Computed values

With TASK, we obtain for a Ga vacancy near the interface of Al2O3 on GaN(0001) (4.2 Å into the GaN from interface 2, the N face, (000-1), of GaN against Al2O3, at a site bonded to 4 N) (remark: one site in one model; a metastable level in HSE06; the defect moves or rebonds away from this site; includes a wider rearrangement of the stack; not converged with the cell's size; the same calculation in HSE06 missed its lab check) a Fermi level position above the GaN VBM where the stable charge state changes between +3 and +2 of 0.71 eV. With r²SCAN, we obtain for an N DB with two Si back bonds near the Si3N4/GaN interfaces on the polar faces (3.3 Å into the amorphous Si3N4 from interface 1, the Ga face, (0001), of GaN against Si3N4) (remark: one site in one model; the defect moves or rebonds away from this site; the same calculation in HSE06 missed its lab check) a Fermi level position above the GaN VBM where the stable charge state changes between 0 and -1 of 1.08 eV.